Computed values

InGaO3 (Cm), -1.6% uniaxial strain along [001] | r2SCAN | average electron effective mass 0.22 m0